First-principles data

- Bi2 La1 Lu1 O2 S4 (space group Imma): mBEEF (remark: doubtful: it includes the strain energy of another functional's geometry) mixing energy relative to LuOBiS2 and LaOBiS2 in the P4/nmm structure 3.544 meV/atom